Computed values

We ran r2SCAN+rVV10 on ordered Bi2Se2.5S0.5 (Cm, no. 8) (spin-restricted) and found that its calculated minimum direct band gap is 0.56 eV.
When B2O3 (R-3, no. 148) is calculated with hybrid DFT (HSE06), the calculated minimum direct band gap is 6.67 eV.
We ran hybrid DFT (HSE06) on Ga2O3 (R-3m, no. 166) and found that its calculated minimum direct band gap is 2.84 eV. When Ga2O3 (β, C2/m) is measured, the smallest direct gap is 4.9 eV (ARPES).
When O8Re2Tl (P-1, no. 2) is calculated with hybrid DFT (HSE06), the calculated minimum direct band gap is 3.32 eV and the calculated Eg (with SOC) is 3.24 eV.
We ran hybrid DFT (HSE06) on S4Tb2Zn (Pnma, no. 62) (remark: 4f levels left out) and found that its calculated minimum direct band gap is 3.30 eV.
When Ca3MoO6 (P2_1/c, no. 14) is calculated with hybrid DFT (HSE06), the calculated minimum direct band gap is 4.00 eV.
When BaMgO2 (R-3m, no. 166) is calculated with DFT (r2SCAN), the calculated minimum direct band gap is 2.99 eV.
We ran hybrid DFT (HSE06) on Cr2Lu2O12W (Fddd, no. 70) and found that its calculated minimum direct band gap is 3.74 eV.